Crystal, Symmetry, System, Method, Result
InAl6Sb7, No. 146, -, SevenNet-0+D3(BJ) (machine-learned potential), lowest optical phonon frequency at Γ (imaginary shown as negative) 55.03 cm^-1
MnRuRhGe, No. 216, -3% biaxial strain in the (001) plane, r2SCAN, magnetic moment per atom 1.02 μB per atom